Simulation summary

Q: What does PBE0-D3(BJ)/SMD//B3LYP-D4 with 12 explicit outer waters give for the aqueous equilibrium [Ce(H2PO4)(H2O)8]³⁺ ⇌ [Ce(H2PO4)(OH)(H2O)6]²⁺ + H2O + H⁺ (ligand, in any protonation state: phosphate) (remark: the same calculation in ωB97M-V/SMD missed its lab check; the method's mean absolute error on like measurements is 2.2 log units)?
A: The ionisation constant pKa at 25 °C is -4.2.